Calculated properties

r²SCAN run on aluminum silicon oxynitride glass (Al0.57Si0.43O1.083N0.421) (remark: a learned potential made the glass) finished: static dielectric constant ε0 = 7.47
r²SCAN run on amorphous Si77B23 oxide (remark: a learned potential made the glass) finished: static dielectric constant ε0 = 3.70